crystal & case & method & remark & result \\
\hline
w-MgSe with a 180° domain wall on (11-20) & the armchair inversion boundary, at +3% biaxial strain across the polar axis & DFT-r2SCAN & not checked against measurements & domain wall energy density 64.9 mJ/m²; barrier to domain-wall propagation by one step, whole wall moving together 68.9 mJ/m²; ΔP between the adjacent domains 89.7 μC/cm2 \\
the 180° domain wall on (010) in polar orthorhombic (Pca21) ZrO2 & with the tetragonal pattern kept and the polar layers in register, strained across the polar axis by +1.5% along a and 0% along b & LDA on r²SCAN+rVV10 geometries & not checked against measurements & domain wall energy density 354.8 mJ/m²; energy barrier for collective wall migration by one step (O remains in its cation tetrahedron) 15.5 mJ/m² \\
the 180° domain wall on (010) in polar orthorhombic (Pca21) HfO2 & with the tetragonal pattern reversed and the polar layers in register, which is locally Pbca, at -3% biaxial strain across the polar axis & r²SCAN+rVV10 & not checked against measurements & domain wall energy density -100.6 mJ/m²; domain-wall migration barrier for a one-step move of the whole wall, oxygen crossing the cation plane 195.5 mJ/m²; ΔP across the wall, with O crossing the cation plane 132.6 μC/cm2; dilation across the domain wall -4 pm \\
the 180° domain wall on (31-40) in wurtzite GaN & an IDB* with a kink every 3½ cells, whose step moves those kinks, at -4% biaxial strain across the polar axis & DFT-PBEsol & not checked against measurements & domain wall energy density 444.6 mJ/m²; barrier to domain-wall propagation by one step, whole wall moving together 210.4 mJ/m²; ΔP between the adjacent domains 303.2 μC/cm2 \\
180° ferroelectric domain wall parallel to (010) in the polar orthorhombic (Pca2_1) phase of Hf0.5Zr0.5O2 & with the tetragonal pattern kept and the polar layers in register, cations ordered in planes that alternate along c, at +2% biaxial strain across the polar axis & DFT-r2SCAN & not checked against measurements & domain wall energy density 224.9 mJ/m²; energy barrier for collective wall migration by one step (O remains in its cation tetrahedron) 80.4 mJ/m²; polarisation jump ΔP across the wall, oxygen not leaving its cation tetrahedron 86.3 μC/cm2 \\
w-Al0.583Lu0.417N with a 180° domain wall on (10-10) & the zigzag inversion boundary IDB*, one random arrangement of 216 sites & r²SCAN on r²SCAN+rVV10 geometries & not checked against measurements & domain wall energy density 162 mJ/m²; mean barrier for sideways motion of the flat domain wall by one step 283 mJ/m² \\
w-ZnSe with a 180° domain wall on (31-40) & an IDB* with a kink every 3½ cells, whose step moves those kinks & r²SCAN+rVV10 & not checked against measurements & domain wall energy density 168.2 mJ/m²; barrier to domain-wall propagation by one step, whole wall moving together 59.9 mJ/m²; ΔP between the adjacent domains 116.6 μC/cm2 \\
the 180° domain wall on (10-10) in wurtzite AlN & the zigzag inversion boundary IDB*, at -3% biaxial strain across the polar axis & HSE06 on r²SCAN+rVV10 geometries & not checked against measurements & domain wall energy density 281.8 mJ/m²; barrier to domain-wall propagation by one step, whole wall moving together 728.2 mJ/m² \\
w-Al0.167Sc0.417Ga0.417N with a 180° domain wall on (11-20) & the armchair inversion boundary, one random arrangement of 240 sites & HSE06 on r²SCAN+rVV10 geometries & not checked against measurements & domain wall energy density 206 mJ/m²; mean barrier for sideways motion of the flat domain wall by one step 148 mJ/m² \\
w-Zn0.833Ca0.167O with a 180° domain wall on (11-20) & the armchair inversion boundary, one random arrangement of 240 sites & r²SCAN+rVV10 & not checked against measurements & domain wall energy density 176 mJ/m²; mean barrier for sideways motion of the flat domain wall by one step 111 mJ/m² \\
w-ZnO with a 180° domain wall on (11-20) & the armchair inversion boundary, at -1% biaxial strain across the polar axis & DFT-r2SCAN & not checked against measurements & domain wall energy density 205.9 mJ/m²; barrier to domain-wall propagation by one step, whole wall moving together 151.2 mJ/m²; ΔP between the adjacent domains 178.0 μC/cm2 \\
w-InN with a 180° domain wall on (21-30) & an IDB* with a kink every 2½ cells, whose step moves those kinks, at +4% biaxial strain across the polar axis & DFT-r2SCAN & not checked against measurements; one structure has almost no gap & domain wall energy density 181.4 mJ/m²; barrier to domain-wall propagation by one step, whole wall moving together 81.4 mJ/m² \\
w-ZnS with a 180° domain wall on (10-10) & the zigzag inversion boundary IDB* & DFT-r2SCAN & not checked against measurements & domain wall energy density 154.7 mJ/m²; barrier to domain-wall propagation by one step, whole wall moving together 244.1 mJ/m²; ΔP between the adjacent domains 127.2 μC/cm2 \\
w-BeO with a 180° domain wall on (31-40) & an IDB* with a kink every 3½ cells, whose step moves those kinks, at +2% biaxial strain across the polar axis & HSE06 on r²SCAN+rVV10 geometries & not checked against measurements & domain wall energy density 209 mJ/m²; barrier to domain-wall propagation by one step, whole wall moving together 128.7 mJ/m² \\
the 180° domain wall on (11-20) in wurtzite Al0.875Sc0.125N & the armchair inversion boundary, one random arrangement of 240 sites & PBEsol on r²SCAN+rVV10 geometries & not checked against measurements & domain wall energy density 254 mJ/m²; mean barrier for sideways motion of the flat domain wall by one step 243 mJ/m² \\
180° ferroelectric domain wall parallel to (010) in the polar orthorhombic (Pca2_1) phase of Zr0.875Ce0.125O2 & with the tetragonal pattern reversed and the polar layers in register, which is locally Pbca, one random arrangement of 168 sites & HSE06 on r²SCAN+rVV10 geometries & not checked against measurements & domain wall energy density 4 mJ/m²; mean barrier for the wall to move one step, held flat (with oxygen crossing the cation plane) 268 mJ/m² \\